## LiYW2O8 (space group P2/c, no. 13), n-type conduction
r2SCAN + spin-orbit coupling results
remark: The electrons are so heavy that they may hop rather than move in bands, which the calculation assumes
Seebeck coefficient at 900 K (doping 1e+18 per cm³): -813 μV/K
Seebeck coefficient at 900 K (doping 1e+19 per cm³): -615 μV/K
Seebeck coefficient at 900 K (doping 1e+20 per cm³): -416 μV/K
Seebeck coefficient at 900 K (doping 1e+21 per cm³): -216 μV/K

## PbS2 (space group I4/mcm, no. 140), n-type conduction
r2SCAN + spin-orbit coupling results
remark: The undoped crystal's own electrons and holes change the coefficient by 10 μV/K or more up to 10¹⁹ per cm³ at 300 K, up to 10¹⁹ at 600 K and up to 10²⁰ at 900 K, and the second set's often at heavier doping and lower temperature too. Those values hang on the gap, and on giving electrons and holes the same relaxation time. r2SCAN usually makes a gap too narrow. HSE06 gives these bands a gap of 0.25 eV
Seebeck coefficient at 600 K (doping 1e+18 per cm³): -61 μV/K
Seebeck coefficient at 600 K (doping 1e+19 per cm³): -150 μV/K
Seebeck coefficient at 600 K (doping 1e+20 per cm³): -123 μV/K
Seebeck coefficient at 600 K (doping 1e+21 per cm³): -34 μV/K